Hf on Zr's site next to Mg on Zr's site in monoclinic ZrO2 (P21/c) (charge -1, spin 1/2, about C1 symmetry, nucleus: Hf with 7 O at 2.05 to 2.23 Å, part of the defect, 2.23 Å from the atom with the most spin) was studied in HSE06 (remark: this charge is never the stable one; the isotropic part lacks core polarization), where its smallest-magnitude principal value of the ¹⁷⁷Hf hyperfine tensor equals -15.4 MHz, its ¹⁷⁷Hf principal hyperfine coupling constant (middle by magnitude) equals -16.1 MHz and its ¹⁷⁷Hf principal hyperfine coupling constant (largest in magnitude) equals -17.9 MHz.
A Sr–vacancy defect pair (Sr_{Hf}–v_{O}) in monoclinic HfO2 (P21/c) (charge +1, spin 1/2, on the O site with 3 Hf at a mean 2.08 Å, about C1 symmetry, nucleus: Hf with 7 O at 2.06 to 2.24 Å, 3.54 Å from the atom with the most spin) was studied in HSE06 (remark: this charge is never the stable one; the isotropic part lacks core polarization), where its smallest-magnitude principal value of the ¹⁷⁷Hf hyperfine tensor equals -6.13 MHz, its ¹⁷⁷Hf principal hyperfine coupling constant (middle by magnitude) equals -6.20 MHz and its ¹⁷⁷Hf principal hyperfine coupling constant (largest in magnitude) equals -6.67 MHz.